Computed values

HSE06 predicts that an interstitial hydrogen atom paired with a silicon-on-boron substitution (Hᵢ–Si_B) in hexagonal boron nitride (at the measured lattice, charge +1, spin 1/2, about Cs symmetry, nucleus: B with 3 N at 1.42 to 1.47 Å, 2.65 Å from the atom with the most spin, mean of 2 alike) (remark: this charge is never the stable one; in a test radical the isotropic part was over 25% off the all-electron value) has a smallest-magnitude principal value of the ¹¹B hyperfine tensor of 0.28 MHz, an intermediate-magnitude principal value of A(¹¹B) of -1.03 MHz, a ¹¹B hyperfine tensor eigenvalue of largest magnitude of -2.31 MHz and a part of the ¹¹B hyperfine constant a_iso due to core-electron spin polarization of -0.65 MHz.